Calculated properties

MACE-MPA-0 (machine-learned potential) run on NbO4V [I41md, tetragonal] (remark: without LO-TO splitting) finished: highest zone-center phonon frequency = 781 cm⁻¹
PET-OMAD-S (machine-learned potential) run on HfN2Zr [P-6m2, hexagonal] finished: bulk modulus = 236 GPa
PBE run on beta-Mg2O7P2(110) surface, d_slab = 5.0 Å (remark: doubtful: it includes the strain energy of another functional's geometry) finished: surface energy = 0.51 J/m²
PBEsol run on PtTe(11-20) surface [R-3m, rhombohedral], d_slab = 7.9 Å finished: work function = 4.86 eV
PBEsol run on Li4SSe [P4/mmm, tetragonal] finished: mean electronic relative permittivity = 4.202, long-wavelength refractive index (mean over directions) = 2.050, birefringence (extraordinary less ordinary index) = 0.001
PBE run on AgBaBi [P63/mmc, hexagonal], neutral Ag monovacancy, 24 atoms per supercell, pure elements as reference (remark: doubtful: it includes the strain energy of another functional's geometry) finished: formation energy = 0.43 eV
r2SCAN run on Hg4Te3Se [P-43m], As substituting for Se, 1 in 4 finished: substitution energy = 0.92 eV
PBEsol run on CsK3S4Se2 [Cm, monoclinic] finished: mean electron effective mass = 0.60 electron masses
r2SCAN+rVV10 run on AsW(10-10) surface [P63mc, hexagonal], d_slab = 5.2 Å (remark: doubtful: it includes the strain energy of another functional's geometry) finished: surface energy = 0.74 J/m²
PBE run on rutile MoO2(100) surface [P42/mnm, tetragonal], d_slab = 4.7 Å (remark: doubtful: the cells may be in different spin or electronic states, so their differences needn't come from the stated change) finished: surface energy = 1.16 J/m²
PBE run on AgKLi2Nb2O12Ta2 [R3, rhombohedral] finished: formation energy = -2.44 eV per atom
PET-MAD-S 1.6 (machine-learned potential) run on WMoC2 [Pmm2], N substituting for C (next to 2 Mo and 4 W), 1 in 16 finished: substitution energy = -0.67 eV
PBE+D3(BJ) run on BiSSb3Se5 [Cm, monoclinic] finished: mean electron effective mass = 0.14 electron masses
PBEsol run on AlGa5N6(10-10) surface [P31m, trigonal], d_slab = 9.5 Å finished: electron affinity = 3.93 eV
PET-OMat-S+D3(BJ) (machine-learned potential) run on PbTe2Zn [P63mc, hexagonal] finished: lowest optical phonon at the zone centre (negative if imaginary) = 14.04 cm⁻¹
PBEsol run on AlCuGe2P4 [I-4, tetragonal], Si incorporated on the Al sublattice, 1 of 4 replaced finished: calculated widest gap near the Fermi level = 0.337 eV, calculated gap between filled and empty levels = 0.000 eV
HSE06@PBE run on Pb4S2SeTe(100) surface [C2/m, monoclinic], d_slab = 7.0 Å finished: electron affinity = 4.61 eV
TPSS run on Pt2SSe3 [P3m1, trigonal], neutral Se monovacancy (site 1 of 3), 24 atoms per supercell, pure elements as reference (remark: doubtful: it includes the strain energy of another functional's geometry) finished: formation energy = 1.73 eV
PBEsol run on InGaSbAs [P3m1], (11-20) surface, 6.6 Å film finished: calculated band gap = 0.72 eV
PBE0@PBE run on N2OSi2(010) surface [Cmc21, orthorhombic], d_slab = 8.3 Å finished: ionization potential = 7.88 eV
PBEsol run on GeMg2O6Ti [R3, rhombohedral], Au incorporated on the Mg sublattice (site 1 of 2), 1 of 8 replaced finished: net spin moment of the cell = 1 μB, largest spin moment on one atom = 0.423 μB
LDA run on Al2GaInSb4 [Pm, monoclinic] finished: bulk modulus = 54 GPa
PET-OMAD-S (machine-learned potential) run on C2Si3 [Cm, monoclinic] finished: formation energy = 0.41 eV per atom
CHGNet 0.3.0 (machine-learned potential) run on Ni(001) surface [Fm-3m, cubic], d_slab = 5.2 Å finished: surface energy = 2.02 J/m² [lab value: Ni (Fm-3m): mean surface energy = 2.28 J/m²]